DFT results

At the r2SCAN level, Sr2Mg2Hg (space group Immm) shows a calculated density of 4.33 g/cm³, a decomposition energy (negative if stable) of 84 meV/atom, an E_coh of 1.71 eV atom⁻¹ and a density of states at the Fermi energy of 0.64 per eV per atom.
At the r2SCAN+rVV10 level, 1T-Sc2CCl2 (space group P-3m1) shows a calculated density of 3.18 g/cm³ and an E_coh of 5.63 eV atom⁻¹.
At the r2SCAN+rVV10 level, CaSb2O4 (space group C2/m, monoclinic) shows a calculated density of 5.04 g/cm³, a decomposition energy (negative if stable) of 16 meV/atom and an E_coh of 4.81 eV atom⁻¹.
According to r2SCAN, Ca2Pd2In (space group C2/c, monoclinic) has a calculated density of 5.89 g/cm³, a decomposition energy (negative if stable) of -35 meV/atom and a density of states at the Fermi energy of 0.28 per eV per atom.
Experiment gives BaBiO3 (orthorhombic) a density of 7.88 g/cm³. At the r2SCAN+rVV10 level, monoclinic barium bismuth oxide (space group C2/m, monoclinic) shows a calculated density of 7.99 g/cm³ and an E_coh of 4.74 eV atom⁻¹.
According to r2SCAN, Sr2YbTl2H2 (space group I4/mmm) has a calculated density of 7.38 g/cm³, a decomposition energy (negative if stable) of 14 meV/atom, an E_coh of 2.65 eV atom⁻¹ and a density of states at the Fermi energy of 0.38 per eV per atom.
At the PBEsol level, Ca3Rh2H9 (space group P-3m1, trigonal) shows a calculated density of 4.03 g/cm³ and a density of states at the Fermi energy of 0.39 per eV per atom.
At the r2SCAN level, LiSnN (space group P63mc) shows a calculated density of 4.97 g/cm³, a decomposition energy (negative if stable) of 74 meV/atom and an E_coh of 3.45 eV atom⁻¹.
According to PBE, Sc2Nb3 (space group I4/mmm) has a calculated density of 6.02 g/cm³, a decomposition energy (negative if stable) of 207 meV/atom, an E_coh of 5.63 eV atom⁻¹ and a density of states at the Fermi energy of 1.54 per eV per atom.
At the r2SCAN level, K2TiSi4O11 (space group I4) shows a calculated density of 2.77 g/cm³, a decomposition energy (negative if stable) of 8 meV/atom and an E_coh of 6.10 eV atom⁻¹.
According to r2SCAN, BeWN2 (space group P-6m2, hexagonal) has a calculated density of 8.93 g/cm³ and an E_coh of 6.02 eV atom⁻¹.
At the r2SCAN level, ScIrSn4 (space group I4/mcm) shows a calculated density of 8.72 g/cm³, a decomposition energy (negative if stable) of 112 meV/atom, an E_coh of 4.35 eV atom⁻¹ and a density of states at the Fermi energy of 0.40 per eV per atom.
According to r2SCAN+rVV10, KLiCo2O4 (space group R-3m) has a calculated density of 5.07 g/cm³ and an E_coh of 4.61 eV atom⁻¹.
According to r2SCAN+rVV10, ThTe2 (thorium ditelluride) (space group Pnma, orthorhombic) has a calculated density of 8.56 g/cm³ and an E_coh of 5.21 eV atom⁻¹.
At the r2SCAN+rVV10 level, YInSe (space group P4/nmm, tetragonal) shows a calculated density of 6.20 g/cm³, an E_coh of 4.54 eV atom⁻¹ and a density of states at the Fermi energy of 0.612 per eV per atom.
At the vdW-DF3-opt2 level, Ag2IrCl6 (space group R-3, rhombohedral) shows a calculated density of 5.18 g/cm³, a decomposition energy (negative if stable) of -14 meV/atom and a density of states at the Fermi energy of 1.07 per eV per atom.
At the r2SCAN+rVV10 level, IrReAs2Te2 (space group P-1, triclinic) shows a calculated density of 10.74 g/cm³ and an E_coh of 4.70 eV atom⁻¹.
Experimentally, AgI (β) has a density of 5.67 g/cm³ (β form or βγ mixture at ordinary temperature). According to r2SCAN+rVV10, AgI (silver monoiodide) (space group Cmcm, orthorhombic) has a calculated density of 6.84 g/cm³ and a decomposition energy (negative if stable) of 14 meV/atom.
At the r2SCAN+rVV10 level, CsPbBiSe3 (space group P3m1) (no spin) shows a calculated density of 6.75 g/cm³ and an E_coh of 3.26 eV atom⁻¹.
According to r2SCAN, Pb2GeS4 (space group Ibam, orthorhombic) has a calculated density of 4.80 g/cm³, a decomposition energy (negative if stable) of 88 meV/atom and an E_coh of 3.55 eV atom⁻¹.
At the PBEsol level, YTe2 (space group P4/nmm, tetragonal) shows a calculated density of 6.80 g/cm³ and a density of states at the Fermi energy of 0.19 per eV per atom.
According to PBEsol, HfIrSi (space group P-62m, hexagonal) has a calculated density of 14.29 g/cm³ and a density of states at the Fermi energy of 0.48 per eV per atom.
According to r2SCAN, Li4Pd2As (space group R-3m, rhombohedral) has a calculated density of 5.46 g/cm³, a decomposition energy (negative if stable) of 172 meV/atom, an E_coh of 2.93 eV atom⁻¹ and a density of states at the Fermi energy of 0.33 per eV per atom.
Experimentally, Cu2CdSiTe4 (I-42m) has a density of 5.86 g/cm³ (stannite, 300 K, X-ray). At the r2SCAN level, stannite-type Cu2CdSiTe4 shows a calculated density of 5.77 g/cm³, a decomposition energy (negative if stable) of 7 meV/atom and an E_coh of 3.06 eV atom⁻¹.